Q: What does HSEsol give for Cs7YbHg4Ge4Te16 (P1)?
A: The volume is 36.4 Å³ per atom.

Q: What does r²SCAN give for the (010) surface of Ni5(PO4)4 (P-1)?
A: The work function is 7.49 eV.

Q: What does r²SCAN give for Ir5CoSc2B2 (P4/mbm, #127)?
A: The formation energy is -0.75 eV per atom.

Task: estimate the G0W0 with spin-orbit coupling result for In2ZnGeP4 (I-42m, #121).
Answer: calculated band gap 1.69 eV

Q: What does r2SCAN+rVV10 give for SnGa2CdAs4 (I-4, #82)?
A: The mean surface energy of the equilibrium shape is 0.78 J/m², the share of the equilibrium shape on its main form of face is 52 %, the flatness of the equilibrium shape is 1, the elongation of the equilibrium shape is 1, the sphericity of the equilibrium shape is 0.95 and the formation energy of a 5 nm particle is -0.138 eV per atom.

Q: What does r²SCAN give for Sc8Ti9InB36 (R-3m)?
A: The volume is 9.3 Å³ per atom.

Task: estimate the GGA-PBEsol result for Zn15Nd2Ge2 (R-3m, #166).
Answer: bulk modulus 90 GPa

Q: What does HSE06 give for AgHf2N (P6_3/mmc, #194)?
A: The formation energy is -0.88 eV per atom.

Q: What does vdW-DF3-opt2 give for Y3C2 (P-3m1)?
A: The volume is 20.5 Å³ per atom.

Task: estimate the HSE06 result for Ga4SiO8 (C2/m, #12).
Answer: calculated least direct gap 4.62 eV, calculated band gap with spin-orbit coupling 4.60 eV, density 5.31 g/cm³ and energy above competing phases 67 meV/atom

Task: estimate the r²SCAN result for Al3Y2Si (R-3m, #166).
Answer: density 4.10 g/cm³, energy above competing phases 53 meV/atom, cohesive energy 4.52 eV/atom and states at Fermi level 0.30 per eV per atom

Q: What does r²SCAN give for BeSi12O24 (P1, #1) (ISPIN = 1)?
A: The volume is 17.8 Å³ per atom.

Task: estimate the r²SCAN result for the TaCoSr4O8 (010) surface (Cmmm, #65) (ISPIN = 1).
Answer: ionization energy 3.03 eV

Q: What does HSE06 give for SnAg2BaS4 (I222, #23)?
A: The calculated least direct gap is 1.87 eV and the calculated band gap with spin-orbit coupling is 1.32 eV.
In the lab, it shows a band gap of 1.88 eV (orthorhombic, single crystal).

Task: estimate the RPBE result for the In5RhLa (112) surface (P4/mmm, #123).
Answer: adsorption energy of whole N2 in RPBE -0.19 eV

Task: estimate the r²SCAN result for β-MoSi2.
Answer: density 6.33 g/cm³, energy above competing phases 30 meV/atom and cohesive energy 5.43 eV/atom
Experimentally, it has a density of 6.32 g/cm³ (β, CrSi2 type).

Q: What does learned potential, on a structure that it relaxed and DFT didn't give for the (010) surface of Y3Ir3Al (Cmcm)?
A: The adsorption energy of H by a learned potential, on a structure that it relaxed and DFT didn't is -0.91 eV.

Task: estimate the r²SCAN result for Zr2MnN3 (C2/m, #12).
Answer: magnetic moment 0.00 μB per atom

Task: estimate the r²SCAN result for the Be4Mo (110) surface (I4/mmm, #139).
Answer: surface energy 2.80 J/m²

Q: What does r²SCAN give for the Ga8ZnNi6 (12-32) surface (R-3, #148) (ISPIN = 1)?
A: The surface energy is 1.57 J/m².

Task: estimate the r²SCAN result for the ZnCaSi (11-22) surface (P-6m2, #187).
Answer: work function 3.82 eV

Task: estimate the r²SCAN result for the MoIn2O6 (110) surface (P4_2/mnm, #136).
Answer: ionization energy 7.13 eV

Task: estimate the r2SCAN+U result for the Ti2FeO5 (110) surface (Cmcm, #63).
Answer: adsorption energy of H on an anion 0.21 eV

Q: What does r²SCAN give for Ga11Co4Mn9 (C2/m, #12)?
A: The bulk modulus is 102 GPa.